Simulation summary

Compound  Symmetry  experiment  Functional  Result
Li3Cd3Sn  R-3m  -  r²SCAN  density 5.85 g/cm3; energy above the lowest-energy combination of other phases 18 meV/atom; cohesive energy per atom 1.89 eV atom⁻¹; total density of states (TDOS) at EF 0.14 per eV per atom
Li4O5Sc2  Cmmm, no. 65  -  r²SCAN  density 2.92 g/cm3; energy above the lowest-energy combination of other phases 30 meV/atom; cohesive energy per atom 5.47 eV atom⁻¹
MoNb3Se8  Pm, no. 6  -  r²SCAN+rVV10  density 6.37 g/cm3; energy above the lowest-energy combination of other phases 12 meV/atom; cohesive energy per atom 4.93 eV atom⁻¹; total density of states (TDOS) at EF 0.14 per eV per atom
Ir16SbSi15  Cm, no. 8  -  r²SCAN  density 12.96 g/cm3; energy above the lowest-energy combination of other phases 22 meV/atom; cohesive energy per atom 6.52 eV atom⁻¹; total density of states (TDOS) at EF 0.34 per eV per atom
BaN2Zr  P4/nmm, no. 129  -  r²SCAN  density 5.83 g/cm3; cohesive energy per atom 5.86 eV atom⁻¹
O7Ta2Th  C2/m, no. 12  -  r²SCAN  density 9.37 g/cm3; energy above the lowest-energy combination of other phases -18 meV/atom; cohesive energy per atom 7.61 eV atom⁻¹
skutterudite Ir2S3Sn3  -  IrSn1.5S1.5 (alloy, skutterudite-type, ordered anions, R-3): density = 8.42 g/cm³ (298 K, X-ray density)  r²SCAN  density 8.28 g/cm3; energy above the lowest-energy combination of other phases -48 meV/atom; cohesive energy per atom 4.67 eV atom⁻¹
N4Sc5  C2/m, no. 12  -  r²SCAN  density 4.04 g/cm3; energy above the lowest-energy combination of other phases 3 meV/atom; cohesive energy per atom 6.32 eV atom⁻¹; total density of states (TDOS) at EF 0.22 per eV per atom
Sc3VO6  R-3  -  r²SCAN+rVV10  density 4.11 g/cm3; energy above the lowest-energy combination of other phases 12 meV/atom; cohesive energy per atom 7.07 eV atom⁻¹
AgO8V3  C2/m, no. 12  -  r²SCAN+rVV10  density 4.00 g/cm3; energy above the lowest-energy combination of other phases 83 meV/atom; cohesive energy per atom 5.56 eV atom⁻¹
K2NiF4-type Ca2GeO4  I4/mmm  density = 4.42 g/cm³ (K2NiF4 type, 298 K, X-ray density, X-ray powder diffraction)  r²SCAN+rVV10  density 4.46 g/cm3; energy above the lowest-energy combination of other phases 71 meV/atom; cohesive energy per atom 5.62 eV atom⁻¹
Au4La2Pd3  Cmcm, no. 63  -  r²SCAN  density 12.83 g/cm3; energy above the lowest-energy combination of other phases -7 meV/atom; cohesive energy per atom 4.54 eV atom⁻¹; total density of states (TDOS) at EF 0.38 per eV per atom
Al7HfO48Ta16  Fmmm, no. 69  -  r²SCANh  density 8.61 g/cm3; energy above the lowest-energy combination of other phases 47 meV/atom
CrMg2N3  Cmc21, no. 36  -  r²SCAN+rVV10  density 3.46 g/cm3; energy above the lowest-energy combination of other phases 28 meV/atom; cohesive energy per atom 4.52 eV atom⁻¹
potassium metaantimonate  Fd-3m, no. 227  -  r²SCAN+rVV10  density 4.85 g/cm3; energy above the lowest-energy combination of other phases 18 meV/atom; cohesive energy per atom 4.28 eV atom⁻¹
CFe2SiSm  Cmcm, no. 63  -  r²SCAN  density 7.13 g/cm3; energy above the lowest-energy combination of other phases 7 meV/atom; total density of states (TDOS) at EF 0.38 per eV per atom
Ac6NpO12  R-3, no. 148  -  r²SCAN  density 8.58 g/cm3; energy above the lowest-energy combination of other phases -67 meV/atom; cohesive energy per atom 6.75 eV atom⁻¹
YNiC2  Amm2  -  r²SCAN  density 5.88 g/cm3; energy above the lowest-energy combination of other phases -66 meV/atom; cohesive energy per atom 6.43 eV atom⁻¹; total density of states (TDOS) at EF 0.27 per eV per atom
Mg2Al2Se4S  P-3m1  -  r²SCAN+rVV10  density 3.71 g/cm3; energy above the lowest-energy combination of other phases 30 meV/atom; cohesive energy per atom 4.02 eV atom⁻¹
S3SiY4  I4/mmm, no. 139  -  r²SCAN+rVV10  density 4.53 g/cm3; energy above the lowest-energy combination of other phases -9 meV/atom; cohesive energy per atom 5.96 eV atom⁻¹; total density of states (TDOS) at EF 0.31 per eV per atom
Ca2Cu2Ga  Immm, no. 71  -  r²SCAN  density 4.50 g/cm3; energy above the lowest-energy combination of other phases -7 meV/atom; cohesive energy per atom 3.26 eV atom⁻¹; total density of states (TDOS) at EF 0.42 per eV per atom
NdFeO3  Pnma  density = 6.96 g/cm³ (single crystal, X-ray density, X-ray diffraction)  HSE06  density 6.95 g/cm3; energy above the lowest-energy combination of other phases -12 meV/atom
Hf6N8Sc  Fm-3m, no. 225  -  revTPSS  density 11.32 g/cm3; total density of states (TDOS) at EF 0.12 per eV per atom
PdIn7V8O32  P-1  -  HSE06  density 4.69 g/cm3; energy above the lowest-energy combination of other phases 17 meV/atom
LiReO2F4  P-421m  -  r²SCAN+rVV10  density 5.29 g/cm3; energy above the lowest-energy combination of other phases -31 meV/atom; cohesive energy per atom 4.81 eV atom⁻¹
spinel cadmium gallium oxide  Fd-3m, no. 227  density = 6.62 g/cm³ (spinel, X-ray density)  r²SCAN  density 6.54 g/cm3; energy above the lowest-energy combination of other phases -17 meV/atom; cohesive energy per atom 4.42 eV atom⁻¹
Cs2F4Hg  I4/mmm, no. 139  -  r²SCAN+rVV10  density 5.91 g/cm3; energy above the lowest-energy combination of other phases -5 meV/atom; cohesive energy per atom 3.29 eV atom⁻¹
Ba2HfO6Ti  P4mm, no. 99  -  r²SCAN+rVV10  density 7.26 g/cm3; energy above the lowest-energy combination of other phases 2 meV/atom; cohesive energy per atom 6.92 eV atom⁻¹
As2OSc4  I4/mmm, no. 139  -  r²SCAN  density 4.64 g/cm3; energy above the lowest-energy combination of other phases 134 meV/atom; cohesive energy per atom 5.26 eV atom⁻¹; total density of states (TDOS) at EF 0.55 per eV per atom
Co3Pd4  C2/m, no. 12  -  r²SCAN  density 10.57 g/cm3; energy above the lowest-energy combination of other phases 56 meV/atom; cohesive energy per atom 4.33 eV atom⁻¹; total density of states (TDOS) at EF 0.68 per eV per atom
Rb2Se4Te  C2/m, no. 12  -  r²SCAN+rVV10  density 4.55 g/cm3; cohesive energy per atom 2.88 eV atom⁻¹
Lu3As2Se  P-3m1  -  r²SCAN+rVV10  density 9.32 g/cm3; energy above the lowest-energy combination of other phases 9 meV/atom; cohesive energy per atom 5.58 eV atom⁻¹; total density of states (TDOS) at EF 0.22 per eV per atom